First-principles data

| crystal | system | method | remark | result |
|---|---|---|---|---|
| a-InGaZnO (In:Ga:Zn = 5:1:3) | O atom (bonded to 4 In at 2.11 to 2.14 Å), quenched structure 6, no defects | r2SCAN meta-GGA | such values missed their lab check; a learned potential made the glass | C_Q (e²qQ/h) of ¹⁷O 1.76 MHz; quadrupole asymmetry parameter η 0.62 |
| low-density amorphous InGaZnO4 (5.53 g/cm³) | O atom (bonded to 1 Ga and 2 Zn; 3.79 Å from the defect) at interstitial H (charge -1; as H on metal; nearest metals Ga at 1.5 Å, Ga at 2.7 Å, Ga at 2.8 Å, Ga at 3.2 Å and Zn at 3.3 Å) | HSE06 on r2SCAN geometries | such values missed their lab check; a learned potential made the glass; usually not the lowest form at this charge; includes a lasting rearrangement of the glass | C_Q (e²qQ/h) of ¹⁷O 5.32 MHz |
| a-InGaZnO (In:Ga:Zn = 1:3:6) | O atom (bonded to 2 In and 1 Ga; 3.08 Å from the defect) at an O vacancy holding one H (charge -1; as H on metal; the missing O was bonded to 1 In, 1 Ga and 2 Zn; nearest metals Zn at 1.5 Å, Ga at 1.7 Å, Zn at 2.0 Å, In at 2.6 Å and Ga at 3.5 Å) | LAK on r2SCAN geometries | such values missed their lab check; a learned potential made the glass; metals trap two of the electrons, and in HSE06 such forms are almost never as stable as charge +1 | C_Q (e²qQ/h) of ¹⁷O 1.93 MHz |
| amorphous oxide of In and Zn in the atomic ratio 1:1 | O atom (bonded to 2 In and 2 Zn; 3.15 Å from the defect) at an O vacancy (charge +2; the missing O was bonded to 2 In and 2 Zn; nearest metals In at 2.4 Å, In at 2.7 Å, Zn at 2.7 Å, Zn at 2.7 Å and Zn at 2.7 Å) | LAK on r2SCAN geometries | such values missed their lab check; a learned potential made the glass | C_Q (e²qQ/h) of ¹⁷O -2.33 MHz |
| amorphous oxide of Ga and Zn in the atomic ratio 5:1 | O atom (bonded to 3 Ga; 3.23 Å from the defect) at interstitial H (charge -1; as a hydroxyl; nearest metals Ga at 2.5 Å, Zn at 2.6 Å, Ga at 2.7 Å, Zn at 2.8 Å and Ga at 3.0 Å) | LAK on r2SCAN geometries | such values missed their lab check; a learned potential made the glass; metals trap two of the electrons | C_Q (e²qQ/h) of ¹⁷O 4.79 MHz |
| a-InGaZnO (In:Ga:Zn = 2:3:1) | O atom (bonded to 3 Ga at 1.87 to 1.95 Å), quenched structure 4, no defects | r2SCAN meta-GGA | such values missed their lab check; a learned potential made the glass | C_Q (e²qQ/h) of ¹⁷O 5.65 MHz; quadrupole asymmetry parameter η 0.48 |
| amorphous In-Ga-Zn oxide (In:Ga:Zn = 1:2:1) | O atom (bonded to 3 Ga; 3.68 Å from the defect) at interstitial H (charge +1; as a hydroxyl; nearest metals Ga at 2.3 Å, In at 2.6 Å, Ga at 2.8 Å, Ga at 2.8 Å and Ga at 2.9 Å) | LAK on r2SCAN geometries | such values missed their lab check; a learned potential made the glass | C_Q (e²qQ/h) of ¹⁷O 6.01 MHz |
| amorphous oxide of In and Ga in the atomic ratio 1:1 | O atom (bonded to 1 In and 2 Ga; 3.83 Å from the defect) at interstitial H (charge -1; as H on metal; nearest metals In at 1.8 Å, Ga at 2.9 Å, Ga at 3.0 Å, Ga at 3.2 Å and Ga at 3.3 Å) | r2SCAN meta-GGA | such values missed their lab check; a learned potential made the glass; usually not the lowest form at this charge | C_Q (e²qQ/h) of ¹⁷O 5.58 MHz; quadrupole asymmetry parameter η 0.21 |
| amorphous In-Ga-Zn oxide (In:Ga:Zn = 5:1:6) | O atom (bonded to 1 In, 1 Ga and 1 Zn at 1.83 to 2.09 Å), defect-free, quenched sample 5 | r2SCAN meta-GGA | such values missed their lab check; a learned potential made the glass | C_Q (e²qQ/h) of ¹⁷O 4.71 MHz; quadrupole asymmetry parameter η 0.41 |
| a-InGaZnO (In:Ga:Zn = 3:2:1) | O atom (bonded to 3 In at 2.11 to 2.15 Å), quenched structure 3, no defects | r2SCAN meta-GGA | such values missed their lab check; a learned potential made the glass | C_Q (e²qQ/h) of ¹⁷O 5.08 MHz; quadrupole asymmetry parameter η 0.09 |
| amorphous oxide of In and Ga in the atomic ratio 2:1 | O atom (bonded to 2 In and 1 Ga; 3.77 Å from the defect) at an O vacancy holding two H (charge +2; as one H on metal and a hydroxyl; the missing O was bonded to 2 In and 2 Ga; nearest metals Ga at 1.8 Å, Ga at 1.9 Å, In at 2.7 Å, In at 3.2 Å and Ga at 3.5 Å) | HSE06 on r2SCAN geometries | such values missed their lab check; a learned potential made the glass; includes a lasting rearrangement of the glass | C_Q (e²qQ/h) of ¹⁷O 4.54 MHz |
| a-InGaZnO (In:Ga:Zn = 1:3:2) | O atom (bonded to 1 In and 2 Ga; 3.60 Å from the defect) at an O vacancy with one H 2.2 Å away (charge -1; as H on metal; the missing O was bonded to 3 Ga; the metals nearest to the vacant site are Ga at 1.6 Å, Ga at 1.6 Å, Ga at 2.5 Å, Ga at 3.2 Å and Ga at 3.3 Å) | LAK on r2SCAN geometries | such values missed their lab check; a learned potential made the glass; metals trap two of the electrons, and in HSE06 such forms are almost never as stable as charge +1 | C_Q (e²qQ/h) of ¹⁷O 4.75 MHz |
| amorphous oxide of In and Ga in the atomic ratio 1:5 | O atom (bonded to 3 Ga at 1.81 to 1.91 Å), quenched structure 5, no defects | HSE06 on r2SCAN geometries | such values missed their lab check; a learned potential made the glass | C_Q (e²qQ/h) of ¹⁷O 5.83 MHz |
| a-InGaZnO (In:Ga:Zn = 2:1:3) | O atom (bonded to 2 In and 2 Zn; 3.14 Å from the defect) at an O vacancy holding one H (charge +1; as H on metal; the missing O was bonded to 1 Ga and 3 Zn; nearest metals Zn at 1.8 Å, Zn at 2.0 Å, Zn at 2.3 Å, Ga at 2.9 Å and Zn at 3.4 Å) | HSE06 on r2SCAN geometries | such values missed their lab check; a learned potential made the glass | C_Q (e²qQ/h) of ¹⁷O 1.66 MHz |
| amorphous oxide of In and Zn in the atomic ratio 1:3 | O atom (bonded to 1 In and 2 Zn; 3.81 Å from the defect) at two interstitial H from a split H2 (charge 0; as one H on metal and a hydroxyl; the metals nearest to either H are Zn at 1.6 Å, Zn at 2.3 Å, Zn at 2.4 Å, Zn at 2.4 Å and Zn at 2.6 Å) | HSE06 on r2SCAN geometries | such values missed their lab check; a learned potential made the glass | C_Q (e²qQ/h) of ¹⁷O 2.57 MHz |
| amorphous oxide of In and Zn in the atomic ratio 1:5 | O atom (bonded to 4 Zn; 2.59 Å from the defect) at an O vacancy holding one H (charge -1; as H on metal; the missing O was bonded to 4 Zn; nearest metals Zn at 1.7 Å, Zn at 1.8 Å, Zn at 1.9 Å, Zn at 2.1 Å and Zn at 3.2 Å) | LAK on r2SCAN geometries | such values missed their lab check; a learned potential made the glass; it may ionize in a larger cell; metals trap two of the electrons, and in HSE06 such forms are almost never as stable as charge +1; the sign means little, as η is near 1 | C_Q (e²qQ/h) of ¹⁷O -2.18 MHz |
| a-InGaZnO (In:Ga:Zn = 1:1:4) | O atom (bonded to 3 In; 3.98 Å from the defect) at interstitial H (charge +1; as a hydroxyl; nearest metals Zn at 2.4 Å, Zn at 2.5 Å, Zn at 2.5 Å, Zn at 2.7 Å and In at 3.2 Å) | HSE06 on r2SCAN geometries | such values missed their lab check; a learned potential made the glass | C_Q (e²qQ/h) of ¹⁷O 4.15 MHz |
| amorphous oxide of In and Zn in the atomic ratio 2:1 | O atom (bonded to 2 In and 2 Zn; 3.82 Å from the defect) at interstitial H (charge +1; as a hydroxyl; nearest metals Zn at 2.4 Å, Zn at 2.5 Å, Zn at 2.5 Å, In at 2.8 Å and Zn at 2.9 Å) | HSE06 on r2SCAN geometries | such values missed their lab check; a learned potential made the glass | C_Q (e²qQ/h) of ¹⁷O 1.21 MHz |
| amorphous In-Ga-Zn oxide (In:Ga:Zn = 2:1:2) | O atom (of a hydroxyl; neighbours Zn at 2.04 Å (which has 5 O), Zn at 2.08 Å (4 O), In at 2.26 Å (5 O); H at 0.989 Å; 0.99 Å from the defect) at interstitial H (charge -1; as a hydroxyl; nearest metals Zn at 2.4 Å, Zn at 2.5 Å, In at 2.7 Å, In at 2.9 Å and In at 3.0 Å) | HSE06 on r2SCAN geometries | such values missed their lab check; a learned potential made the glass; it may ionize in a larger cell; metals trap two of the electrons, and in HSE06 such forms are almost never as stable as charge +1; includes a lasting rearrangement of the glass | C_Q (e²qQ/h) of ¹⁷O -4.13 MHz; quadrupole asymmetry parameter η 0.48 |
| amorphous In-Zn oxide (In:Zn = 1:2) | O atom (bonded to 1 In and 3 Zn at 1.94 to 2.10 Å), defect-free, quenched sample 6 | HSE06 on r2SCAN geometries | such values missed their lab check; a learned potential made the glass | C_Q (e²qQ/h) of ¹⁷O -1.73 MHz |
| amorphous oxide of Ga and Zn in the atomic ratio 1:2 | O atom (of a hydroxyl; neighbours Zn at 2.00 Å (which has 4 O), Zn at 2.05 Å (4 O), Zn at 2.34 Å (5 O); H at 0.981 Å; 0.98 Å from the defect) at interstitial H (charge +1; as a hydroxyl; nearest metals Zn at 2.3 Å, Zn at 2.4 Å, Ga at 2.6 Å, Zn at 2.7 Å and Zn at 3.1 Å) | LAK on r2SCAN geometries | such values missed their lab check; a learned potential made the glass; includes a lasting rearrangement of the glass | C_Q (e²qQ/h) of ¹⁷O -5.13 MHz; quadrupole asymmetry parameter η 0.10 |
| amorphous Ga-Zn oxide (Ga:Zn = 1:1) | O atom (bonded to 1 Ga and 2 Zn; 3.76 Å from the defect) at interstitial H (charge +1; as a hydroxyl; nearest metals Ga at 2.4 Å, Zn at 2.7 Å, Ga at 2.8 Å, Zn at 2.8 Å and Ga at 3.4 Å) | r2SCAN meta-GGA | such values missed their lab check; a learned potential made the glass | C_Q (e²qQ/h) of ¹⁷O 5.09 MHz; quadrupole asymmetry parameter η 0.48 |
| non-crystalline In2O3 | O atom (neighbours In at 2.11 Å (which has 5 O), In at 2.14 Å (5 O), In at 2.33 Å (6 O), In at 2.39 Å (6 O); 2.53 Å from the defect) at an O vacancy (charge +2; the missing O was bonded to 3 In; nearest metals In at 2.3 Å, In at 2.3 Å, In at 2.6 Å, In at 3.0 Å and In at 3.5 Å) | r2SCAN meta-GGA | such values missed their lab check; a learned potential made the glass; includes a lasting rearrangement of the glass | C_Q (e²qQ/h) of ¹⁷O 4.08 MHz; quadrupole asymmetry parameter η 0.35 |
| non-crystalline Ga2O3 | O atom (bonded to 3 Ga; 3.90 Å from the defect) at an O vacancy holding one H (charge -1; as H on metal; the missing O was bonded to 3 Ga; nearest metals Ga at 1.6 Å, Ga at 1.9 Å, Ga at 2.1 Å, Ga at 3.2 Å and Ga at 3.4 Å) | HSE06 on r2SCAN geometries | such values missed their lab check; a learned potential made the glass; metals trap two of the electrons | C_Q (e²qQ/h) of ¹⁷O 6.53 MHz |